DFT results

Q: What does HSE06-D3(BJ)//r²SCAN+rVV10 with a ωB97M-V cluster correction give for the reaction (O)2GaMe* + H2O → (O)2Ga(OH)* + CH4 (co-reactant's ligand exchange; following O-H* + GaMe3 → O-GaMe2* + CH4 and then O-H* + O-GaMe2* → (O)2GaMe* + CH4; the grafted Ga is bonded to two O of the surface) on a-SiO₂ (4.1 OH/nm²) (calculated in a cell of 1.45 square nanometers) (remark: not checked against measurements; one patch of a glass that a learned potential made)?
A: The adsorption energy prior to reaction (negative values indicate binding) is -1.02 eV, the reaction energy from separated reactants to separated products is -0.50 eV, the reaction energy from isolated reactants to adsorbed products (before desorption) is -0.67 eV and the gaseous product desorption energy is 0.17 eV.

Q: What does r²SCAN+rVV10 give for a bilayer of α-In2Se3-type In2Te3 (fourfold side up) on α-In2Se3-type In2Te3 (fourfold side down) with its upper layer shifted 7/12 of the cell's long diagonal from AbBcA AbCcA stacking (sites lettered from the bottom, anions in capitals, AbBcA BcAaB is at 1/3) (remark: not checked against measurements; a layer's own planes slip at some shifts, so it may keep its form only by symmetry)?
A: The relative energy with respect to AbBcA BcAaB stacking is 28.20 meV per unit cell and the interlayer gap Δz between the interfacial atomic planes is 3.381 Å.

Task: estimate the HSE result for an O vacancy with added S near the interface of orthorhombic Hf0.5Zr0.5O2(100) on amorphous SiO2 (0.7 Å into the orthorhombic Hf0.5Zr0.5O2 from interface 1) (remark: one site in one model; this method missed its lab check).
Answer: A_iso(33S) of the atom with the highest spin population, q = +3 58.1 MHz

Q: What does DD-PBE0 give for the N_O defect in a-In-Ga-O (In/Ga = 1/5) (O site, pre-defect bonds to Ga of 1.84/1.85/2.14 Å, EF = EC, vs. ½N₂ and ½O₂) (remark: a learned potential made the glass; not checked against measurements, and a related check on crystals missed; a single hole may be bound too weakly; one site in one model)?
A: The defect formation energy E^f[X^q] for q = 0 is 4.39 eV.

Q: What does r²SCAN give for the (Si_As + V_As) complex in cubic gallium(III) arsenide (charge +2, Cs symmetry, atom: the defect's Si, with 4 Ga as neighbours)?
A: The largest eigenvalue of the on-site force-constant matrix (all other atoms held fixed) is 15.0 eV/Å², the middle eigenvalue of the on-site force-constant matrix with all other atoms held fixed is 14.1 eV/Å² and the on-site force constant along the softest direction (all other atoms fixed) is 9.24 eV/Å².

Q: What does RPBE at r²SCAN's lattice give for the (Al_La + Hf_La) complex in hexagonal lanthana (space group P-3m1) (charge +1, C1 but nearly Cs symmetry, local vibrational mode: the 2nd highest of 5, mainly a stretch of O-Al) (remark: its lab check passed, but had no case like this)?
A: The harmonic wavenumber is 671 cm^-1.

Q: What does r²SCAN+rVV10 give for a near-interface V_S–O defect in an a-HfO₂/ML MoS₂ stack (1.5 Å inside the MoS₂ monolayer, measured from interface 1) (remark: one site in one model; a nearby site is lower; a lower state of another sort isn't counted; a broken-symmetry spin state; not checked against measurements)?
A: The binding energy (positive if bound) relative to a free O atom, Fermi level at the CBM of monolayer MoS₂ is 6.71 eV.

Q: What does HSE give for the (C_O + C_O) complex in monoclinic zirconium dioxide (space group P2₁/c) (charge +1, spin 1/2, on the O site with 3 Zr at a mean 2.09 Å and the O site with 3 Zr at a mean 2.09 Å, about C1 symmetry, nucleus: Zr with 6 O at 2.06 to 2.22 Å and 1 C at 2.38 Å, 2.38 Å from the atom with the most spin) (remark: not checked against measurements)?
A: The CQ(⁹¹Zr) is -48.5 MHz and the ηQ is 0.39.

Task: estimate the r²SCAN result for a freestanding 0.8-nm-diameter nanowire oriented along the [110] direction of hafnium mononitride (space group Fm-3m) (longitudinal transport at 300 K, one 14-atom Hf₇N₇ unit per period, from projections onto atom-centered spheres) (remark: magnetic here, unlike the bulk, perhaps spuriously; another spin state competes; gapped, so only thermal carriers conduct and the value is very unsure).
Answer: ballistic conductance fraction at undercoordinated sites 79.0 %

Q: What does ωB97M-V//ωB97X-D3(BJ) give for the gas-phase dissociation YCp2Br⁺ → YCpBr + Cp⁺ (remark: not checked against measurements)?
A: The dissociation energy (T = 0 K) is 4.75 eV.

Task: estimate the transition-state theory on r²SCAN+rVV10 with PBEsol's prefactor result for a single Zr adatom at a close-packed step on vicinal Nb(110) (remark: this method missed its lab check on barriers; the slab's magnetism may be an artefact).
Answer: hop-over (roll-over) step-descent rate per path at 25 °C 1.6e-10 s⁻¹, hop-over (roll-over) step-descent rate per path at 100 °C 4.5e-06 s⁻¹, hop-over (roll-over) step-descent rate per path at 250 °C 0.52 s⁻¹ and hop-over (roll-over) step-descent rate per path at 400 °C 340 s⁻¹

Task: estimate the HSE result for the (La_Hf + Sn_Hf) complex in monoclinic hafnia (space group P2₁/c) (lowest-energy structure taken separately for each charge) (remark: the pair may not be bound; its two charges lie on unlike sites or axes; not checked against measurements).
Answer: ε(-1/-3) − E_VBM at ΔV/V = -1.5% (hydrostatic) 4.890 eV, ε(-1/-3) − E_VBM at ΔV/V = +1.5% (hydrostatic) 4.548 eV, Fermi level above EV at which the stable charge state changes between -1 and -3, with -2% biaxial strain in the (001) plane 4.914 eV, Fermi level above EV at which the stable charge state changes between -1 and -3, with +2% biaxial strain in the (001) plane 4.480 eV, defect level E(-1/-3) − Ev, uniaxially stressed along [100] to -1% strain 4.794 eV and defect level E(-1/-3) − Ev, uniaxially stressed along [100] to +1% strain 4.632 eV

Q: What does HSE06 + one-dimensional multiphonon theory give for Au on Hf's site in HfZrO4 (space group Pc) (net spin 0 μB at charge -1 and 1 μB at charge -2) (remark: from an extrapolated curve; such values missed their lab check badly, and real capture can be far faster)?
A: The electron trapping cross-section at 300 K, direct multiphonon mechanism, trap charge -1 before capture is 3.9e-20 cm², the electron trapping cross-section at 150 K, direct multiphonon mechanism, trap charge -1 before capture is 4.1e-21 cm², the electron trapping cross-section at 450 K, direct multiphonon mechanism, trap charge -1 before capture is 2.1e-19 cm², the Cn (300 K, direct multiphonon capture, defect charge q = -1 before capture) is 3.4e-13 cm³/s and the activation energy of the electron capture cross-section near 300 K, charge state -1 is 0.10 eV.

Q: What does DD-PBE0 on HSE06 geometries give for the point defect W_Al in w-aluminum nitride (charge +2, spin 1/2, about Cs symmetry, nucleus: Al with 4 N at 1.86 to 1.94 Å, 3.08 Å from the atom with the most spin) (remark: the isotropic part lacks core polarization)?
A: The isotropic ²⁷Al HFCC is 39.8 MHz and the ²⁷Al anisotropic hyperfine constant b (A∥ = a + 2b) is 2.30 MHz.

Q: What does GGA-PBEsol give for antipolar orthorhombic (Pbca) Hf0.5Zr0.5O2 with Ga on 3.12% of the cation sites and P on 3.12% of the cation sites (stress-free, one quasi-random Hf15Zr15GaPO64 cell) (remark: not checked against measurements)?
A: The relative energy (polar Pca2_1 phase = 0) is 1.8 meV per formula unit.

Q: What does r²SCAN molecular dynamics give for one impact of a neutral 15 eV Ar atom on rearranged form of amorphous Si3N4 with F and NH (incident along the normal, on a line that passes 1.77 Å from H 0.7 Å above the top and 1.30 Å from N at the top, slab at 0 K) (remark: not checked against measurements; one trajectory, not a mean; a learned potential made the glass)?
A: The final number of broken substrate bonds is 0.00.